Simulation summary

- PtNiGe2 (Pmc21): PBE cell length a 3.607 Å, lattice parameter b 6.075 Å, unit-cell parameter c 5.587 Å, calculated density 10.82 g/cc, mean nearest-neighbour distance 2.426 Å, minimum distance from Ni to its nearest neighbors 2.411 Å
- cesium silver manganese fluoride Cs₂AgMn₃F₁₂ (R-3m): PBE+U cell length a 7.733 Å, unit-cell parameter c 18.20 Å
- rubidium lithium tantalum oxide RbLiTa₂O₆ (Amm2), (001) biaxial strain, ε = -2%: PBE cell length a 7.814 Å, lattice parameter b 5.564 Å, unit-cell parameter c 5.894 Å, calculated density 7.131 g/cc, mean nearest-neighbour distance 2.002 Å, minimum distance from Li to its nearest neighbors 1.927 Å
- CuPb₄Se₄S₄ (R3m), (0001) biaxial strain, ε = +2.4%: PBE cell length a 8.210 Å, unit-cell parameter c 18.98 Å, calculated density 6.010 g/cc, mean nearest-neighbour distance 2.603 Å, minimum distance from Se to its nearest neighbors 2.488 Å, longest Se–X distance (X = first-shell neighbor) 2.858 Å
- Fe-Co-Ni compound Fe₃Co₂Ni₇ (Pmm2): PBEsol cell length a 3.479 Å, lattice parameter b 3.491 Å, unit-cell parameter c 10.46 Å, calculated density 9.106 g/cc, mean nearest-neighbour distance 2.452 Å, minimum distance from Fe to its nearest neighbors 2.437 Å
- barium strontium manganese oxide BaSrMn₂O₆ (P-6m2), uniaxial [1-100] strain of -1.2%: r2SCAN (remark: not the ground state) cell length a 5.545 Å, unit-cell parameter c 4.863 Å, calculated density 5.480 g/cc, mean nearest-neighbour distance 2.073 Å, minimum distance from Mn to its nearest neighbors 1.897 Å, longest Mn–X distance (X = first-shell neighbor) 1.903 Å
- silver indium chloride AgInCl₄ (C2/m): PBE+D3(BJ) cell length a 11.84 Å, lattice parameter b 3.819 Å, unit-cell parameter c 6.815 Å, calculated density 4.020 g/cc, mean nearest-neighbour distance 2.563 Å, conventional unit cell angle β 102.2 degrees
- PtNi5Ge2Si4 (Pm), +3% biaxial strain in the (010) plane: PBEsol cell length a 5.871 Å, lattice parameter b 3.161 Å, unit-cell parameter c 8.114 Å, calculated density 8.247 g/cc, mean nearest-neighbour distance 2.373 Å, minimum distance from Si to its nearest neighbors 2.332 Å